{"compound": "Ta2Ir2Au", "space_group": "P4/mbm", "system": "neutral Ir-on-Ta antisite, 30 atoms per supercell, pure elements as reference", "method": "HSE", "remark": "doubtful: it includes the strain energy of another functional's geometry", "energy of formation [eV]": 1.33}
{"compound": "LaAg2Sn", "space_group": "P63/mmc", "method": "MACE-MPA-0 (machine-learned potential)", "remark": "without LO-TO splitting", "maximum zone-center phonon frequency (no LO-TO splitting) [1/cm]": 119}
{"compound": "kotulskite (PdTe)", "space_group": "P63/mmc", "system": "Si substituting for Pd, 1 in 16", "method": "GGA-PBEsol", "substitutional energy [eV]": 1.34}
{"compound": "CaAuIn", "space_group": "Pnma", "system": "(1 0 0) surface, 14.6 Å slab", "method": "HSE", "remark": "doubtful: it includes the strain energy of another functional's geometry", "γ_surf [J m-2]": 0.88}